transition-state theory on rev-vdW-DF2//r2SCAN+rVV10 gives the reaction [C2H3O2]* + Ru(tmm)(CO)3 → [C2H3O2]Ru(tmm)(CO)2* + CO (Ru(tmm)(CO)3 = tricarbonyl(trimethylenemethane)ruthenium) at a full inhibitor layer of acetic acid (bound by AcOH + OH* → C2H3O2* + H2O; 0.7 per nm²) on methylated amorphous SiO₂ with 2.8 Si-CH₃/nm² and 1.4 OH/nm² (model of SiOCH) (surface cell area 1.45 nm², p = 10 Pa) (remark: not checked against measurements; an unconfirmed saddle; one patch of a glass that a learned potential made; the slab may have a lower form; with estimated vibrations) a decadic logarithm of the rate coefficient in s⁻¹ for reaction out of the adsorbed state at 250 °C of -6.4.

transition-state theory on rev-vdW-DF2//r2SCAN+rVV10 gives the reaction HfCl4 → HfCl3* + Cl* at a full inhibitor layer of bis(dimethylamino)dimethylsilane (bound by SiMe2(NMe2)2 → SiC4H12N* + C2H6N*; 1.3 per nm²), less one molecule per cell, on bare W(110) slab (surface cell area 1.48 nm², p = 10 Pa) (remark: not checked against measurements; with estimated vibrations) a decadic logarithm of the rate coefficient in s⁻¹ for reaction out of the adsorbed state at 250 °C of 10.8.

transition-state theory on rev-vdW-DF2//r2SCAN+rVV10 gives the reaction [C2H5O]* + HfCp(NMe2)3 → NMe2* + [C2H5O]Hf(C5H5)(NMe2)2 (HfCp(NMe2)3 = (cyclopentadienyl)tris(dimethylamido)hafnium) at a full inhibitor layer of ethanol (bound by EtOH → C2H5O* + ½ H2; 4.7 per nm²) on bare Cu(111) slab (surface cell area 1.48 nm², p = 10 Pa) (remark: not checked against measurements; an unconfirmed saddle; with estimated vibrations) a decadic logarithm of the rate coefficient in s⁻¹ for reaction out of the adsorbed state at 250 °C of 2.1.

transition-state theory on optB88-vdW//r2SCAN+rVV10 predicts that the reaction O-H* + MoOF4 → O-MoOF3* + HF at a full inhibitor layer of aniline (bound by aniline + OH* → C6H6N* + H2O; 4.5 per nm²) on a-Al₂O₃ with a surface OH coverage of 7.2 per nm² (surface cell area 1.11 nm², p = 10 Pa) (remark: not checked against measurements; from a constrained structure, not a true saddle; one patch of a glass that a learned potential made; the slab has a lower form; the true top may be higher; with estimated vibrations) has a decadic logarithm of the rate coefficient in s⁻¹ for reaction out of the adsorbed state at 400 °C of -3.7.